Crystal  Symmetry  System  Method  Remark  IP [eV]
monoclinic ordered Hf₀.₅Zr₀.₅STe  Cm  sheet, layer count 1  r2SCAN+D3(BJ)-ATM+SOC  -  5.05
ordered Mg₀.₅Zn₀.₅Te  -  (110) film, thickness of about 11 Å, with substitution of the outermost Te by Se  DFT (PBEsol)  -  5.54
monoclinic CaMnF₆  C2/m  (010)-oriented surface, 14.3 Å thick layer  TM  -  7.37
orthorhombic Ca₂BN₂F  Pnma  (001)-oriented surface, 9.9 Å thick layer  DFT (PBEsol)  -  4.52
tetragonal Y₂MnAsO₈  I4̄m2  (100)-oriented surface, 7.1 Å thick layer  optPBE-vdW  -  5.98
monoclinic CsTaSBr₄  C2  (100)-oriented surface, 5.6 Å thick layer  DFT (PBEsol)  -  6.62
monoclinic Ca₂MoO₅  C2  (100)-oriented surface, 12.9 Å thick layer  MGGAC  -  5.70
tetragonal BeZnSn₂As₄  I4̄  (100)-oriented surface, 11.4 Å thick layer  HSE06 hybrid DFT  -  5.20
rhombohedral GaAl₄N₂As₃  R3m  (112̄0)-oriented surface, 7.3 Å thick layer  HISS  doubtful: the cells may differ in a second way, such as a distortion that only some of them made, so their differences needn't come from the stated change  5.72
tetragonal zinc bromide  I4̄2d  (110)-oriented surface, 8.2 Å thick layer  DFT (PBEsol)  -  7.07
2H-YCuO₂  -  (112̄0)-oriented surface, 8.8 Å thick layer  vdW-DF3-opt1  -  3.99
tetragonal silver tantalate  -  (101)-oriented surface, 9.6 Å thick layer  SCAN+rVV10  -  6.46
Cs2SiH2F4  C2/m  (010) surface, 8.8 Å film  r2SCAN-L  -  5.63
Ag3AsSe4  Pmn21  (100) surface, 8.0 Å film  r2SCAN meta-GGA  -  5.13
tetragonal ordered Mg₀.₂Cd₀.₈S₀.₆Te₀.₄  I4̄m2  (100)-oriented surface, 8.6 Å thick layer  HSE12s  -  5.93
Cs₂HOCl  -  (010) film, ca. 9 Å thick, in the ordered crystal's own setting  r2SCAN meta-GGA  -  4.71
orthorhombic copper germanium sulfide  Fdd2  (010)-oriented surface, 5.6 Å thick layer  HSE12s  -  5.98
rhombohedral calcium hafnate  R3̄  (112̄0)-oriented surface, 8.3 Å thick layer  r2SCAN+D3(BJ)-ATM  -  6.39
orthorhombic GaB₂P₃  Imm2  (100)-oriented surface, 10.1 Å thick layer  HSE06 hybrid DFT  -  5.87
monoclinic TlNi₃O₆  C2/m  (010)-oriented surface, 16.9 Å thick layer  HSE06 hybrid DFT  -  6.41
InAlSe₃  -  sheet  SCAN  doubtful  6.52
ordered MoS₀.₅SeTe₀.₅  -  neutral Se vacancy (site 1 of 2) in a sheet, 36 atoms per supercell  HSE06 hybrid DFT  doubtful  5.04
orthorhombic GaAl₂B₂N₅  Imm2  (010)-oriented surface, 21.4 Å thick layer  r2SCAN+SOC  -  4.26
rhombohedral calcium nitride hydride  R3̄m  (112̄0)-oriented surface, 3.5 Å thick layer  BEEF-vdW  -  2.98